DFT results

With HSE06+D3, we obtain for a sheet of Hf2ZrSe4Te2 (Cm) (1 layer) an ionization energy of 5.34 eV.
Calculations on a neutral thallium vacancy (V_Tl) in a sheet of RuTlOCl4 (28-atom host supercell, chemical potentials taken from the elemental phases) with HSE (remark: doubtful: it includes the strain energy of another functional's geometry) yield a defect formation energy of 2.14 eV.
With B3PW91, we obtain for Ba2Ca2P2O (I4/mmm) a calculated band gap of 1.66 eV.
Calculations on a two-dimensional (2D) nanosheet of BiSb3S3Te3 (#6) (2 monolayers) with rVV10 (remark: doubtful) yield an ionization energy of 5.19 eV.
Calculations on copper replacing silver (Cu_Ag) in Au5AgGa2 (#140) (on 1 of 4 sublattice sites) with r²SCAN yield a density of states within about 0.4 eV of the Fermi level of 0.241 states/eV per atom.
Calculations on a neutral Mg-on-Zn antisite (site 1 of 2) in Mg3Zn4O7 (C2/m) (42-atom cell) with HSE yield a calculated widest gap near the Fermi level of 4.164 eV and a calculated gap between filled and empty levels of 4.164 eV.
With HSE, we obtain for sulfur replacing phosphorus (S_P) (site 6 of 6) in In7P6As (#160) (with 16.7% sulfur) a calculated gap between filled and empty levels of 0.000 eV.
Calculations on Ba2Sr3Ga5Sn (#187) with HSE yield a density of states within about 0.4 eV of the Fermi level of 0.263 states/eV per atom.